First-principles data

| Crystal | Functional | Remark | Migration barrier of the Ge interstitial or interstitialcy (along [001]) [eV] | Migration barrier of the Ge interstitial or interstitialcy (along [1-30]) [eV] |
|---|---|---|---|---|
| Ge diffusion along the Σ5 (310)[001] symmetric tilt grain boundary in fcc Rh | DFT (PBEsol) | the same calculation in r2SCAN missed its lab check; may depend on the cell's width | 1.53 | 1.33 |